TiIn2 [Cmmm] by r2SCAN => 3d orbital population per Ti atom (occupied states) 3.0, occupied Ti 3d band centre relative to EF -1.38 eV, 5s orbital population per In atom (occupied states) 1.1, occupied In 5s band centre relative to EF -6.13 eV, 5p orbital population per In atom (occupied states) 2.2, occupied In 5p band centre relative to EF -3.69 eV
Na4YbGe2Se6 [C2] by r2SCAN => 4p orbital population per Se atom (occupied states) 4.8, barycentre of the filled part of the Se 4p band referenced to the valence band edge Ev -3.70 eV
Sn2WO5 [P2_1/c] by r2SCAN+rVV10 => 2p orbital population per O atom (occupied states) 4.9, barycentre of the filled part of the O 2p band referenced to the valence band edge Ev -3.69 eV
BaCaPt10 [Pmmm] by r2SCAN => 5p orbital population per Ba atom (occupied states) 6.0, occupied Ba 5p band centre relative to EF -12.53 eV, 5d orbital population per Pt atom (occupied states) 9.0, occupied Pt 5d band centre relative to EF -3.12 eV